crystal & theory & log₁₀ of contact resistivity ρc in Ω-cm² \\
\hline
substitutional Al on Si site 7 (6 Ti and 2 Si neighbors) in the film of the amorphous Ti0.50Si0.50/Si contact (sample 1) & a tunnelling model on HSE06 + SOC & -8.03 \\
sulfur dopant replacing germanium at site 8 of atomic plane 5 (coordinated by 1 Ge and 3 Si) at the interface between Si0.5Ge0.5 and amorphous Ti0.50(Si,Ge)0.50, wide sample 3 & a tunnelling model on r²SCAN (VASP, relaxed) & -9.36 \\
S substituting for Si in plane 4 (site 8, 4 Si neighbors) at the a-Ti0.50Si0.50/Si interface, wide sample 9 & a tunnelling model on HSE06 + SOC & -9.37 \\
amorphous Ti0.50(Si,Ge)0.50 contact to Si0.5Ge0.5 with P replacing Ge at film site 2 (neighbors: 3 Ti + 3 Si, sample 17) & a tunnelling model on HSE06 + SOC & -8.67 \\
Al for Si in the film (site 10, with 5 Pt as neighbours) at a contact of amorphous Pt0.50Si0.50 on Si, sample 3 & a tunnelling model on r²SCAN (VASP, relaxed) & -9.25 \\
In-for-Si substitution at plane 3, site 2 (4-fold coordinated by Si) in a-Ti0.50Si0.50-on-Si contact sample 5 & a tunnelling model on r²SCAN (VASP, relaxed, spin orbit: False) & -9.02 \\
interstitial B in an amorphous Pt0.50Si0.50 contact film on Si (site 1, coordinated to 2 Pt, sample 3) & a tunnelling model on HSE06 + SOC & -9.13 \\
gallium dopant replacing germanium at site 5 of atomic plane 5 (coordinated by 3 Ge and 1 Si) at the interface between Si0.5Ge0.5 and amorphous Ti0.50(Si,Ge)0.50, wide sample 3 & a tunnelling model on r²SCAN (VASP, relaxed, force limit: 0.01) & -9.26 \\
substitutional Ga on Ge site 7 (7 Ti and 1 Ge neighbors) in the film of the amorphous Ti0.50Ge0.50/Ge contact (sample 1) & a tunnelling model on HSE06 + SOC & -9.02 \\
As for Si in plane 3 (site 3, with 4 Si as neighbours) at a contact of amorphous Y0.33Si0.67 on Si, sample 4 & a tunnelling model on HSE06 (VASP, unrelaxed) & -9.45 \\
P-for-Si substitution at plane 4, site 1 (4-fold coordinated by Si) in a-Ti0.50Si0.50-on-Si contact sample 3 & a tunnelling model on HSE06 + SOC & -9.51 \\
Si-site B at the junction of amorphous Co0.50Si0.50 with Si (sample no. 1, layer 1, site no. 2, local environment: 3 Co, 4 Si) & a tunnelling model on HSE06 (our DFT code, unrelaxed) & -9.11 \\
amorphous Ti0.50(Si,Ge)0.50 contact to Si0.5Ge0.5 with Si replaced by Sb at film site 6 (sample 12, neighbouring atoms 4 Ti, 1 Ge and 1 Si) & a tunnelling model on r²SCAN (VASP, relaxed, force limit: 0.01) & -8.75 \\
Si-site Ga at the junction of amorphous Ti0.33Si0.67 with Si (sample no. 2, layer 1, site no. 3, local environment: 2 Ti, 4 Si) & a tunnelling model on r²SCAN (VASP, relaxed) & -9.07 \\
As-for-Si substitution at plane 4, site 1 (4-fold coordinated by Si) in a-Ti0.33Si0.67-on-Si contact sample 4 & a tunnelling model on r²SCAN (VASP, relaxed) & -9.54 \\
Sb for Si in the film (site 4, with 5 Ti and 3 Si as neighbours) at a contact of amorphous Ti0.50Si0.50 on Si, sample 14 & a tunnelling model on r²SCAN (VASP, relaxed) & -9.27 \\
Sb-for-Si substitution at plane 2, site 1 (4-fold coordinated by Si) in a-Co0.50Si0.50-on-Si contact sample 2 & a tunnelling model on HSE06 (VASP, unrelaxed) & -9.23 \\
sample 4 of the junction between Si0.5Ge0.5 and amorphous Ti0.33(Si,Ge)0.67 with Al in place of Ge (atomic layer 2, site 4, first coordination shell: 1 Ti, 3 Ge, 1 Si) & a tunnelling model on r²SCAN (VASP, relaxed) & -9.16 \\
Si-site In at the junction of amorphous Hf0.50Si0.50 with Si (sample no. 3, layer 2, site no. 4, local environment: 2 Hf, 4 Si) & a tunnelling model on r²SCAN (VASP, relaxed, force limit: 0.01, spin orbit: False) & -8.71 \\
P-for-Si substitution at plane 2, site 1 (4-fold coordinated by Si) in a-Ni0.50Si0.50-on-Si contact sample 3 & a tunnelling model on r²SCAN (VASP, relaxed) & -9.34 \\
Si-site Sb at the junction of amorphous Mo0.33Si0.67 with Si (sample no. 1, layer 2, site no. 3, local environment: 1 Mo, 4 Si) & a tunnelling model on HSE06 + SOC & -8.56 \\
Si-site Sn at the junction of amorphous Ti0.50Si0.50 with Si (sample no. 16, layer 2, site no. 4, local environment: 3 Ti, 3 Si) & a tunnelling model on r²SCAN (VASP, relaxed) & -9.11 \\
substitutional B on Si site 5 (1 Ti and 4 Si neighbours) in plane 1 of the a-Ti0.50Si0.50/Si contact (wide sample 6) & a tunnelling model on HSE06 + SOC & -8.71 \\
Si-site Sn at the junction of amorphous Ni0.50Si0.50 with Si (sample no. 2, layer 2, site no. 4, local environment: 1 Ni, 4 Si) & a tunnelling model on r²SCAN (VASP, relaxed) & -9.16 \\